Calculated properties

Within r²SCAN, an O atom (bonded to 2 In and 2 Zn at 1.99 to 2.16 Å) in amorphous InGaZnO<sub>4</sub> with a low mass density of 5.53 g cm⁻³ (quenched structure 4, no defects) (remark: such values missed their lab check; a learned potential made the glass) is found to have a nuclear quadrupole coupling constant C_Q of ¹⁷O of -1.84 MHz and a quadrupolar asymmetry parameter η<sub>Q</sub> of 0.37.